Computed values

| crystal | system | theory | remark | substrate-clamped piezoelectric constant d$_{33}$,f in the out-of-plane direction [pm/V] |
|---|---|---|---|---|
| Y-substituted polar orthorhombic ZrO$_2$ with Y on 12.5% of cation sites and 3.12% of the O sites vacant to compensate it | (111) film, +2% biaxial strain, Zr$_{28}$Y$_4$O$_{62}$ SQS cell, single domain, axis 1 = long axis, axis 3 ∥ P (fluorite reference) | PBEsol | not checked against measurements; the polar phase is strongly distorted; a more distorted form of the stress-free polar phase is lower; functionals disagree widely | 6.80 |